{"formula": "ordered Sn0.25Ge0.75", "sg": "R3m", "case": "neutral point defect Ge(Sn) (site 1 of 2), supercell of 32 atoms, under germanium-rich conditions", "xc": "PET-OMat-S (machine-learned potential)", "formation energy [eV]": 0.09}
{"formula": "La2PtSi2", "sg": "C2/m", "case": "neutral point defect H(i), 30 atoms per supercell, pure elements as reference", "xc": "PBEsol", "formation energy [eV]": -0.67}
{"formula": "ordered Ga0.75Al0.25Sb", "sg": "Pm", "case": "neutral point defect Vac(Sb) (site 4 of 4), 32 atoms per supercell, pure elements as reference", "xc": "TM", "remark": "doubtful: it includes the strain energy of another functional's geometry", "formation energy [eV]": 3.26}
{"formula": "Mg5Au6Ga", "sg": "C2/m", "case": "neutral Mg-on-Au antisite (next to 6 Au, 1 Ga and 7 Mg), 24-atom cell, from the pure elements", "xc": "r2SCAN", "formation energy [eV]": 0.57}